At the r²SCAN level, SnGe7C2 in I-4m2 (remark: doubtful) shows a density of states within about 0.2 eV of the Fermi level of 0.167 states/eV per atom.
At the TM level, SrCaPdGa in Amm2 shows a density of states within about 0.2 eV of the Fermi level of 0.612 states/eV per atom and a mean Fermi velocity of 4.581 10⁵ m/s.
According to HSE06, a (100)-oriented surface of Mg₄RhNi in I422 (6.2 Å film) (remark: doubtful) has a density of states within about 0.2 eV of the Fermi level of 0.333 states/eV per atom.
According to BEEF-vdW, the (11-20) surface of Ba5Sr2 in R-3m (3.4 Å film) has a density of states within about 0.2 eV of the Fermi level of 3.296 states/eV per atom.
At the PBEsol level, a (010)-oriented surface of Y₆RhZn₅ in Cmmm (22.2 Å film) shows a density of states within about 0.2 eV of the Fermi level of 0.778 states/eV per atom.
At the HISS level, a (100)-oriented surface of HfAsP in P4/nmm (10.7 Å film) (remark: doubtful) shows a density of states within about 0.2 eV of the Fermi level of 0.312 states/eV per atom.
According to r²SCAN, a (11-20)-oriented surface of Ti₂Cr₂C₃N in R-3m (5.9 Å film) has a density of states within about 0.2 eV of the Fermi level of 0.526 states/eV per atom.
According to r²SCAN, a (11-20)-oriented surface of Ba₂PtAl₂ in R-3m (8.6 Å film) has a density of states within about 0.2 eV of the Fermi level of 0.848 states/eV per atom.
According to r²SCAN+SOC, a (11-20)-oriented surface of hexagonal NbSi₂ (4.0 Å film) has a density of states within about 0.2 eV of the Fermi level of 0.549 states/eV per atom.
According to HSE06, a (001)-oriented surface of Ti₅Ir₆Zn in Immm (18.5 Å film) has a density of states within about 0.2 eV of the Fermi level of 0.492 states/eV per atom.
At the PBEsol level, a (100)-oriented surface of Ca₃Mg₂Al₇ in C2/m (13.8 Å film) shows a density of states within about 0.2 eV of the Fermi level of 0.448 states/eV per atom.
At the r²SCAN-L level, Nb₆FeAs₂ in P-62m shows a density of states within about 0.2 eV of the Fermi level of 0.741 states/eV per atom.
According to r²SCAN+SOC, a (10-10)-oriented surface of YScIr in P-62m (6.1 Å film) has a density of states within about 0.2 eV of the Fermi level of 1.100 states/eV per atom.
According to r²SCAN, a (100)-oriented surface of Ta₈Pd in I4/mmm (4.8 Å film) (remark: doubtful) has a density of states within about 0.2 eV of the Fermi level of 0.851 states/eV per atom.
According to PBEsol, Ir2Co5 in R-3m has a density of states within about 0.2 eV of the Fermi level of 1.292 states/eV per atom, a spin polarisation near the Fermi level of -26.06 %, a shear modulus (Hill average) of 140.8 GPa, a Young's modulus (Hill average) of 357.2 GPa, an elastic constant C11 of 510.1 GPa and an elastic constant C12 of 178.9 GPa.
At the LDA level, a (10-10)-oriented surface of Y₄PdZn₂Al in R-3m (4.3 Å film) shows a density of states within about 0.2 eV of the Fermi level of 1.273 states/eV per atom.
At the r²SCAN level, a (110)-oriented surface of LaScAl₂ in P4/mmm (10.0 Å film) shows a density of states within about 0.2 eV of the Fermi level of 0.617 states/eV per atom.
At the WC level, the (110) surface of Ca2ZnGa6 in C2/m (20.1 Å film) shows a density of states within about 0.2 eV of the Fermi level of 0.349 states/eV per atom.
According to LDA, a (0001) film of Ru2IrO6 (about 8 Å thick ({111} on the underlying cubic axes), with S for the outermost O) has a density of states within about 0.2 eV of the Fermi level of 0.557 states/eV per atom.
At the PBEsol level, the (10-10) surface of Mg3Rh2NiIn3 in P-62m (6.5 Å film) shows a density of states within about 0.2 eV of the Fermi level of 0.499 states/eV per atom.
According to PBEsol, a slab model of the (110) surface of LaYAgCu (about 8 Å thick) has a density of states within about 0.2 eV of the Fermi level of 0.979 states/eV per atom.
At the HSE12s level, the (110) surface of TaMo8 in I4/mmm (13.3 Å film) shows a density of states within about 0.2 eV of the Fermi level of 0.542 states/eV per atom.
According to MS-B86bl, a (110)-oriented surface of Co₅Pd in P4/mmm (7.2 Å film) has a density of states within about 0.2 eV of the Fermi level of 0.870 states/eV per atom, a spin polarisation near the Fermi level of -55.64 % and a largest spin moment on one atom of 2.020 μB.
According to HISS, EuZn₂Sn₂ in P4/nmm has a density of states within about 0.2 eV of the Fermi level of 0.134 states/eV per atom, a spin polarisation near the Fermi level of 3.54 % and a largest spin moment on one atom of 7.009 μB.